[r2SCAN, for the best-conducting or the mean polarisation] Sc₇Ir₂S₂ (Imm2) (remark: above a zero of ε1 at 0.20 eV that is too damped to count): lowest plasmon energy (best-conducting or mean polarization) = 10.65 eV
[r2SCAN, for the best-conducting or the mean polarisation] MnRh (Pm3̄m) (remark: above a zero of ε1 at 1.47 eV that is too damped to count): lowest plasmon energy (best-conducting or mean polarization) = 9.01 eV
[r2SCAN, for the best-conducting or the mean polarisation] Nb₆GeC₃ (P2₁/m) (remark: above a zero of ε1 at 1.08 eV that is too damped to count): lowest plasmon energy (best-conducting or mean polarization) = 21.41 eV
[r2SCAN, for the best-conducting or the mean polarisation] ScCrC₂ (P6₃/mmc) (remark: above a zero of ε1 at 1.44 eV that is too damped to count): lowest plasmon energy (best-conducting or mean polarization) = 11.47 eV
[r2SCAN, for the best-conducting or the mean polarisation] Ca₄Au₅Ge₃ (P6̄m2) (remark: above a zero of ε1 at 2.29 eV that is too damped to count): lowest plasmon energy (best-conducting or mean polarization) = 11.48 eV
[r2SCAN, for the best-conducting or the mean polarisation] CaMgCu₁₀ (Pmmm): lowest plasmon energy (best-conducting or mean polarization) = 7.84 eV
[r2SCAN, for the best-conducting or the mean polarisation] Hf₃AlC (Cmcm) (remark: above a zero of ε1 at 1.68 eV that is too damped to count): lowest plasmon energy (best-conducting or mean polarization) = 17.92 eV
[r2SCAN, for the best-conducting or the mean polarisation] Bi₄AsSe₇ (P3̄m1) (remark: above a zero of ε1 at 0.30 eV that is too damped to count): lowest plasmon energy (best-conducting or mean polarization) = 16.80 eV
[r2SCAN, for the best-conducting or the mean polarisation] Ti4CO5 (C2/m) (remark: above a zero of ε1 at 1.59 eV that is too damped to count): lowest plasmon energy (best-conducting or mean polarization) = 12.44 eV
[r2SCAN, for the best-conducting or the mean polarisation] Ti₄MoSe₄ (I4/m) (remark: above a zero of ε1 at 0.27 eV that is too damped to count): lowest plasmon energy (best-conducting or mean polarization) = 21.43 eV
[r2SCAN+rVV10, for the best-conducting or the mean polarisation] In₃Se₄ (P4̄3m): lowest plasmon energy (best-conducting or mean polarization) = 1.22 eV
[PBEsol, for the best-conducting or the mean polarisation] CaCr₄C₄ (I4/m), wavelength: 555, thickness: 200 (remark: above a zero of ε1 at 0.50 eV that is too damped to count): lowest plasmon energy (best-conducting or mean polarization) = 9.88 eV